Calculations on P42/nmc HfO2(100) on Fm-3m GeTe(110) with r2SCAN+rVV10 with HSE06 band edges yield a valence-band offset (HfO₂ minus GeTe) of -3.82 eV and a conduction-band offset (HfO₂ minus GeTe) of 2.20 eV.

Calculations on P63/mmc BN(0001) on Cmc21 Ag2GeS3(010) with r2SCAN+rVV10 with HSE06 band edges yield a valence-band offset (BN minus Ag₂GeS₃) of -0.69 eV and a conduction-band offset (BN minus Ag₂GeS₃) of 3.20 eV.

Calculations on a cubic BP(111)B/SiC(111)A (F4̄3m) junction, lattice match 4 with r2SCAN+rVV10 (remark: not checked against measurements) yield a valence-band offset (BP minus SiC) of 1.17 eV and a conduction-band offset (BP minus SiC) of 0.86 eV.

With r2SCAN+rVV10 with HSE06 band edges, we obtain for a monoclinic BiO₂(111̄)/tetragonal SnO₂(110) junction a valence-band offset (BiO₂ minus SnO₂) of 0.42 eV and a conduction-band offset (BiO₂ minus SnO₂) of -0.12 eV.